Computed values

Crystal & Space group & Case & Method & Remark & Classical capture barrier from the configuration-coordinate curves (hole capture at charge +1) [eV] \\
\hline
monoclinic hafnium oxide & No. 14 & interstitial Ir atom, spin magnetic moments of 1 and 0 μB in charge states +2 and +1, respectively & HISS & the host also self-traps holes; from an extrapolated curve; such barriers missed their lab check, and real ones can be far lower & 1.20 \\